Computed values

crystal, symmetry, system, functional, remark, result
"a-Si3N4 surface (4.3 NH2 nm⁻², 4.3 NH nm⁻²)", -, "band of the symmetric Si-C stretch of CH3 bonded to Si (one mode per cell) at the reacting site after the step N-H* + SiMe3(NMe2) → N-SiMe3* + HNMe2, 1.2 nm² cell", GGA-PBEsol, "not checked against measurements; one small patch, and a learned potential made the glass; the product may have lower forms; less sure, as it couples to atoms that were held; rough, from few k-points", "infrared intensity (per cell, summed over both in-plane directions) 0.5 km/mol"
HfO2, "Pca2_1, orthorhombic", "C_O–Mg_Hf pair, charge +1, spin 1/2, on the O site with 3 Hf at a mean 2.10 Å, about C1 symmetry, nucleus: O with 1 C at 1.41 Å, 2 Hf at 2.16 to 2.32 Å and 1 Mg at 2.34 Å, 1.41 Å from the atom with the most spin", HSE, the electron may be partly the host's own, principal ¹⁷O hyperfine value (smallest in size) 0.41 MHz; principal ¹⁷O hyperfine value (middle in size) 1.91 MHz; principal ¹⁷O hyperfine value (largest in size) -40.8 MHz; core-polarization part of the isotropic ¹⁷O hyperfine coupling 10.0 MHz